Simulation summary

1. ZnSiSe3 [I-42d], wavelength: 355, thickness: 2000, diameter: 50, bias: 3, gap: HSE06, bands: semilocal: HSE06, with r²SCAN's spin-orbit correction calculated photodiode band gap 3.04 eV
2. VO [#194], gap: HSE06, wavelength: 589, thickness: 500: r²SCAN+U with independent particles and HSE06's gap optical absorption coefficient α at 589 nm 0.00 per μm, photovoltaic efficiency limit for an absorber thickness of 500 nm 1.3 %, IPA optical dielectric constant 5.84, Abbe number 14.4
3. 2H-CuAlO$_{2}$: HSE06 calculated direct band gap 3.93 eV
4. (1 1 1) CrMnCo$_{4}$GaSn surface [#123]: r2SCAN γ$_{surf}$ 2.01 J/m2
5. LiPd2Be15 [P3m1]: r2SCAN modulus of rigidity 141 GPa, elastic modulus 310 GPa
6. W3Al [Fm-3m], (110) surface: r2SCAN γ$_{surf}$ 2.64 J/m2
7. Tl2Hg2ZnS4 [Pbcn]: r²SCAN+rVV10 heat of formation -0.42 eV/atom
8. Zn$_{2}$Ge$_{3}$O$_{8}$ [#212], temperature: 300: Boltzmann equation in PET-MAD, on a structure that the potential relaxed and DFT didn't ratio of coherences' conductivity κ$_{C}$ to total lattice thermal conductivity at room temperature (Boltzmann equation, machine-learned force field) 4.00 %, 4-phonon scattering normalised by total scattering for heat-transporting modes at room temperature (phonon Boltzmann equation, MLFF) 3.0 %, phonon mean-free-path at a normalised accumulated thermal conductivity of 0.5 at room temperature (Peierls–Boltzmann equation, ML interatomic potential) 144.1 nm, a-axis lattice thermal conductivity at room temperature (BTE, machine-learned potential) 11.16 W/m·K, BTE-calculated LTC along the b axis at room temperature using a machine-learning force field (MLFF) 11.16 W/m·K, c-axis κ$_{lat}$ at room temperature from Boltzmann transport with a machine-learned force field 11.16 W/m·K
9. Ga$_{2}$Te$_{5}$ [#36]: r²SCAN+rVV10 compression modulus 20 GPa
10. RaGeAs$_{2}$ [#15]: HSE06+D3 cell volume per atom 28.1 Å^3/atom
11. Ta$_{2}$N [#164]: r2SCAN density 15.58 g cm⁻³, energy relative to competing phases 122 meV per atom, cohesive energy (E$_{coh}$) 7.81 eV/atom, DOS at E$_{F}$ 0.37 per eV per atom [experiment: Ta2N (P63/mmc): cohesive energy = 7.98 eV per atom (atomization enthalpy at 298 K, thermochemical cycle); Ta2N (hexagonal, P63/mmc): density = 15600 kg/m³]
12. zincblende CdSe: HSE06 calculated direct band gap 1.49 eV, calculated band gap in the presence of spin-orbit coupling 1.35 eV [experiment: band gap = 1.67 eV (zincblende), band gap = 1.7 eV (sphalerite, 300 K, direct)]
13. TiSiO$_{4}$ [#36]: HSE06 calculated band gap 3.61 eV
14. YSiS$_{3}$ [#148]: r²SCAN with independent particles and HSE06's gap, at long wavelengths IPA birefringence Δn(0) in the static limit 0.227, index of refraction n(λ → ∞) at the independent-particle level 2.31
15. RbBiS2 [R-3m]: r2SCAN net spin moment 0.00 μB/atom
16. GeAsTe [#52], temperature: 600, bands: hse06, carriers: electrons, doping: 19: AMSET without the carriers' screening of phonons (r²SCAN's bands fitted to HSE06's, with spin-orbit coupling) AMSET electron drift mobility at T = 600 K 75 cm² V⁻¹ s⁻¹, μ$_{e}$ (AMSET, 600 K, second-best axis) 96 cm² V⁻¹ s⁻¹, POP share of the total electron scattering rate at 600 K (pure crystal) 88 %, inverse electron lifetime due to polar phonons in the impurity-free crystal at 600 K 54.4 per ps, electron mobility at n = 10¹⁹ cm⁻³ and 600 K (AMSET) 59 cm² V⁻¹ s⁻¹, electron conductivity σ$_{n}$ at 600 K (10¹⁹ electrons/cm³, AMSET) 94 S/cm
17. BeAlAsSe [#31]: r²SCAN+rVV10 density 3.96 g cm⁻³, cohesive energy (E$_{coh}$) 4.07 eV/atom
18. LuScAl$_{2}$O$_{6}$ [#26]: r²SCAN with the gap of HSE06, with independent particles highest principal refractive index n$_{max}$ (λ → ∞) 1.93, effective single-oscillator energy 11.7 eV
19. ZnAlAsS [#160]: HSE06 cell volume per atom 21.5 Å^3/atom
20. fluoborite (Mg$_{3}$(BO$_{3}$)F$_{3}$): r²SCAN+rVV10 modulus of rigidity 68 GPa, elastic modulus 171 GPa
21. ordered ZnHf$_{0.5}$Ti$_{0.5}$N$_{2}$ [#31]: r2SCAN density 6.80 g cm⁻³, energy relative to competing phases 25 meV per atom, cohesive energy (E$_{coh}$) 5.24 eV/atom
22. Ca$_{2}$ScTaO$_{6}$ [#2]: r2SCAN cell volume per atom 12.2 Å^3/atom
23. GeTe$_{2}$Se$_{2}$S$_{6}$O$_{18}$F$_{6}$ [#2], gap: HSE06, wavelength: 589, thickness: 500: r²SCAN with independent particles and HSE06's gap, where absorption reaches 1 per μm threshold energy hν for an absorption coefficient of 1 per micron 2.12 eV
24. SrCuO$_{2}$ [#63]: r²SCAN+U modulus of rigidity 48 GPa, elastic modulus 125 GPa
25. ordered Mg$_{0.25}$Hg$_{0.25}$Zn$_{0.5}$Se [#121]: r²SCAN+rVV10 lattice contribution to the thermal conductivity along a at room temperature (Boltzmann transport, r2SCAN functional) 2.58 W/m·K, κ$_{L}$ along b at room temperature (r2SCAN, phonon BTE) 2.58 W/m·K, c-axis lattice thermal conductivity at room temperature from the Boltzmann transport equation with r2SCAN 1.97 W/m·K, MFP below which phonons contribute 50% of κ$_{lat}$ at room temperature (r²SCAN, BTE) 18.6 nm, κ$_{L}$ (avg., isotopically pure, 300 K, r2SCAN-BTE) 2.43 W/m·K, four-phonon scattering fraction for heat-carrying modes at room temperature from the Boltzmann transport equation with r2SCAN 26.4 %
26. CaNiCo$_{2}$O$_{6}$ [#62]: r²SCAN+rVV10 cell volume per atom 9.5 Å^3/atom
27. Nb2VO4 [Pnnm], double counting: following, bands: r2scan, kelvin: 600, wavelength: 633: r²SCAN+DMFT at 600 K with no U on the anions energy gap of the paramagnetic state in the DFT+DMFT calculation of optical properties 1.5 eV, reflectivity at 633 nm (DMFT) 31 %, absorption coefficient at a wavelength of 633 nm from dynamical mean-field theory 11.9 per μm, optical absorption edge of the insulator at α = 5 μm⁻¹ from dynamical mean-field theory 1.7 eV, DMFT solar absorptance of an insulating film 200 nm thick 53 %
28. Hf$_{2}$ZrTa$_{4}$Nb$_{8}$ [#87], spin-orbit: if heavy: Eliashberg theory (on r²SCAN's linear response, with PBEsol's spin-orbit correction) ξ$_{0}$ (clean limit) 10 nm, r2SCAN Fermi-surface spread of the superconducting gap Δ$_{k}$, including any spin-orbit correction 17 %, λ$_{ep}$⟨(ħω)²⟩ in r²SCAN, including any correction for spin–orbit coupling 286 meV²
29. (0001) Na$_{2}$YScSe$_{4}$ surface [#166]: r2SCAN γ$_{surf}$ 0.53 J/m2
30. BaS$_{8}$ [#5]: HSE06 calculated band gap 3.07 eV
31. CaMg$_{2}$Bi$_{6}$ [#166], NSP calculation: r²SCAN+rVV10 cell volume per atom 32.0 Å^3/atom
32. K$_{6}$NaCaSc(CN$_{2}$)$_{6}$ [#160]: Slack's formula on r²SCAN's elastic constants phonon thermal conductivity at room temperature (Slack model) 0.4 W/m·K